When Ir substituting for Co in AuCoS2 (P63/mmc) (1 in 8) is calculated with DFT-r2SCAN, the lattice constant a is 3.387 Å, the lattice parameter c is 13.83 Å, the mean distance between the dopant and its 6 nearest neighbours is 2.332 Å and the atomic volume change ΔΩ/Ω0 is 1.975 %.
We ran DFT-HSE06 on Zr-site Ta (site 2 of 2) in Zr₃Y₄O₁₂ (P-1, triclinic) (1 in 6) and found that its lattice constant a is 6.270 Å, its lattice constant b is 6.352 Å, its lattice parameter c is 6.553 Å, its mean distance between the dopant and its 6 nearest neighbours is 2.079 Å and its atomic volume change ΔΩ/Ω0 is -0.406 %.
When Ti substituting for Ta in CuTa2O6 (P-1) (1 in 8) is calculated with DFT-r2SCAN (remark: not the ground state), the lattice constant a is 3.855 Å, the lattice constant b is 5.129 Å, the lattice parameter c is 6.382 Å and the atomic volume change ΔΩ/Ω0 is -1.641 %.
We ran DFT-r2SCAN on Pd₂Ti (I4/mmm, tetragonal) and found that its lattice constant a is 3.251 Å and its lattice parameter c is 8.675 Å. Experiment gives it a = 3.24, c = 8.48 Å (MoSi2 type).
We ran DFT-r2SCAN on InGeI₃ (Cmcm, orthorhombic) and found that its lattice constant a is 4.391 Å, its lattice constant b is 14.74 Å and its lattice parameter c is 11.40 Å.
We ran DFT-r2SCAN on InGa6As7 (Cm) and found that its lattice constant a is 7.014 Å, its lattice constant b is 4.048 Å and its lattice parameter c is 23.32 Å.
We ran DFT-r2SCAN on Pd substituting for Ti (11-fold site) in Ti (P6/mmm) (1 in 36) and found that its lattice constant a is 4.559 Å, its lattice parameter c is 2.827 Å, its mean distance between the dopant and its 11 nearest neighbours is 2.885 Å and its atomic volume change ΔΩ/Ω0 is -0.299 %.
When Ga₂Cu₂ScCa (P-3m1, trigonal) is calculated with DFT-r2SCAN, the lattice constant a is 4.304 Å and the lattice parameter c is 6.906 Å.
When S substituting for As (site 2 of 4) in Ga8As5Sb3 (P-4) (1 in 10) is calculated with DFT-r2SCAN, the lattice constant a is 5.875 Å, the lattice parameter c is 11.60 Å, the mean distance between the dopant and its 4 nearest neighbours is 2.515 Å and the atomic volume change ΔΩ/Ω0 is 0.428 %.
We ran DFT-r2SCAN on In-site Pb in InRu₂Ta (P4/mmm, tetragonal) (1 in 8) and found that its lattice constant a is 3.192 Å, its lattice parameter c is 6.351 Å, its mean distance between the dopant and its 14 nearest neighbours is 2.993 Å and its atomic volume change ΔΩ/Ω0 is 0.598 %.
When Ga-site Li in GaMo₂TiC₂ (P6₃/mmc, hexagonal) (1 in 8) is calculated with DFT-r2SCAN, the lattice constant a is 2.988 Å, the lattice parameter c is 18.65 Å, the mean distance between the dopant and its 12 nearest neighbours is 2.887 Å and the atomic volume change ΔΩ/Ω0 is -0.025 %.
We ran r2SCAN+D3(BJ) on cadmium chloride (R-3m, rhombohedral) and found that its lattice constant a is 3.842 Å, its lattice parameter c is 17.37 Å, its density is 4.112 g/cm³, its mean nearest-neighbour distance is 2.642 Å and its mean interlayer spacing ⟨d⟩ is 5.791 Å. In experiments on CdCl2 (R-3m), a = 3.85, c = 17.46 Å (CdCl2 type) and the density is 4.047 g/cm³ (C19).
We ran DFT-r2SCAN on Ni₅Pd (P-6m2, hexagonal) and found that its lattice constant a is 2.551 Å, its lattice parameter c is 12.21 Å, its density is 9.646 g/cm³, its mean nearest-neighbour distance is 2.455 Å and its shortest nearest-neighbor distance is 2.432 Å.
We ran DFT-r2SCAN on AlCu₂AgS₄ (I-42m, tetragonal) and found that its lattice constant a is 5.432 Å and its lattice parameter c is 10.38 Å.
We ran rVV10 on Na2UI6 (R-3) (remark: doubtful: the run may have ended in a false, metastable or unconverged electronic or spin state) and found that its lattice constant a is 7.715 Å, its lattice parameter c is 20.68 Å, its density is 4.886 g/cm³, its mean nearest-neighbour distance is 3.085 Å and its mean interlayer spacing ⟨d⟩ is 6.894 Å.
We ran DFT-PBEsol on a (10-10) film of Ni2Zn2Ge (about 14 Å thick (on the ordered crystal's own axes)) and found that its lattice constant a is 3.933 Å, its lattice constant b is 4.971 Å, its mean nearest-neighbour distance is 2.375 Å and its thickness between the outermost atoms is 12.29 Å.
When Si-site Al in Ir₂Si (Pnma, orthorhombic) (1 in 8) is calculated with DFT-r2SCAN, the lattice constant a is 5.274 Å, the lattice constant b is 3.994 Å, the lattice parameter c is 7.681 Å, the mean distance between the dopant and its 7 nearest neighbours is 2.527 Å and the atomic volume change ΔΩ/Ω0 is 0.255 %.
We ran DFT-r2SCAN on an isolated sheet of ordered MoS₀.₅SeTe₀.₅ and found that its lattice constant a is 3.342 Å, its lattice constant b is 5.769 Å and its thickness between the outermost atoms is 3.578 Å.
We ran DFT-r2SCAN on Sc-site Nb in rock-salt scandium nitride (Fm-3m, cubic) (1 in 16) and found that its lattice constant a is 4.484 Å, its mean distance between the dopant and its 6 nearest neighbours is 2.176 Å and its atomic volume change ΔΩ/Ω0 is -0.944 %.
We ran r2SCAN+rVV10 on zinc telluride (P4/nmm, tetragonal) and found that its lattice constant a is 4.242 Å, its lattice parameter c is 6.124 Å, its density is 5.815 g/cm³, its mean nearest-neighbour distance is 2.694 Å and its mean bond length at the Te site for 4-fold coordination is 2.694 Å. In experiments on ZnTe (F-43m), the density is 5.636 g/cm³ (300 K).
When Al-site Ga in AlSr₂O₃H (I4mm, tetragonal) (1 in 9) is calculated with DFT-r2SCAN, the lattice constant a is 3.765 Å, the lattice parameter c is 12.85 Å, the mean distance between the dopant and its 5 nearest neighbours is 1.949 Å and the atomic volume change ΔΩ/Ω0 is 0.601 %.
We ran r2SCAN+D3(BJ) on S-site As (site 1 of 5) in ordered Hf₀.₈Zr₀.₂S₂ (C2/m, monoclinic) (10% As) and found that its lattice constant a is 13.01 Å, its lattice constant b is 3.608 Å, its lattice parameter c is 14.19 Å, its mean distance between the dopant and its 3 nearest neighbours is 2.705 Å and its atomic volume change ΔΩ/Ω0 is -0.505 %.
When HfZrGe2As2 (P4mm) is calculated with DFT-r2SCAN, the lattice constant a is 3.672 Å and the lattice parameter c is 8.320 Å.
We ran DFT-r2SCAN on Se-site Te in orthorhombic perovskite copper selenite (25% Te) and found that its lattice constant a is 6.059 Å, its lattice constant b is 7.246 Å, its lattice parameter c is 5.452 Å, its mean distance between the dopant and its 3 nearest neighbours is 1.897 Å and its atomic volume change ΔΩ/Ω0 is 2.129 %.
We ran DFT-r2SCAN on AgAu₄Ni (P4/mmm, tetragonal) and found that its lattice constant a is 2.906 Å and its lattice parameter c is 11.57 Å.
We ran r2SCAN+rVV10 on PtSnTaS₆ (Cm, monoclinic) and found that its lattice constant a is 18.79 Å, its lattice constant b is 3.537 Å, its lattice parameter c is 5.698 Å, its density is 6.028 g/cm³, its mean nearest-neighbour distance is 2.433 Å and its conventional-cell β is 90.96 deg.
When Sb-site Pb in Sn₂Sb₂STe₄ (P-3m1, trigonal) (1 in 8) is calculated with r2SCAN+rVV10, the lattice constant a is 4.279 Å, the lattice parameter c is 17.30 Å, the mean distance between the dopant and its 6 nearest neighbours is 3.182 Å and the atomic volume change ΔΩ/Ω0 is -0.434 %.
We ran DFT-r2SCAN on SnPb₇S₆Se₂ (P-1, triclinic) and found that its lattice constant a is 4.247 Å, its lattice constant b is 7.354 Å and its lattice parameter c is 14.72 Å.
When a (11-20) thin film of PtSrBaSi (about 11 Å thick (on the ordered crystal's own axes)) is calculated with DFT-PBEsol, the lattice constant a is 7.420 Å, the lattice constant b is 8.798 Å, the mean nearest-neighbour distance is 2.751 Å and the thickness between the outermost atoms is 9.211 Å.
When O-site N (site 2 of 6) in W₂MoO₈ (Amm2, orthorhombic) (12.5% N) is calculated with DFT-r2SCAN, the lattice constant a is 3.761 Å, the lattice constant b is 6.460 Å, the lattice parameter c is 10.39 Å and the atomic volume change ΔΩ/Ω0 is 0.676 %.
When IrNbSr (P4/nmm, tetragonal) is calculated with DFT-r2SCAN, the lattice constant a is 4.560 Å, the lattice parameter c is 7.347 Å, the density is 8.102 g/cm³, the mean nearest-neighbour distance is 2.869 Å and the shortest nearest-neighbor distance is 2.573 Å.
When V substituting for Nb in NbS (P-3m1) (1 in 18) is calculated with DFT-r2SCAN, the lattice constant a is 3.294 Å, the lattice parameter c is 6.599 Å, the mean distance between the dopant and its 6 nearest neighbours is 2.465 Å and the atomic volume change ΔΩ/Ω0 is -0.655 %.